[r²SCAN's bands with HSE06's correction to the gap (with spin-orbit coupling)] CdCu2GeSeS3 [Cm], temperature: 300, carriers: electrons, doping: 19: computed Eg^SOC = 1.40 eV
[HSE06] Sc31InO32(O2)16 [Cm]: computed Eg^SOC = 5.30 eV
[HSE06] Si24PoSe47 [P1]: computed Eg^SOC = 2.06 eV
[r²SCAN's bands with HSE06's correction to the gap (with spin-orbit coupling)] Ga2GeO5 [Cmcm], temperature: 300, carriers: electrons, doping: 19: computed Eg^SOC = 4.57 eV